First-principles data

Formula & Symmetry & Method & Shear elastic modulus [GPa] & Young's modulus [GPa] \\
\hline
sphene (calcium titanium silicate) & C2/c & r²SCAN & 76 & 191 \\
Ag1 Cd1 Y1 & P$\bar{6}$2m & GGA-PBEsol & 22 & 62 \\
F4 La1 Li1 & I4$_1$/a & r²SCAN & 26 & 69 \\
B2 NiGa & Pm$\bar{3}$m & r²SCAN & 50 & 138 \\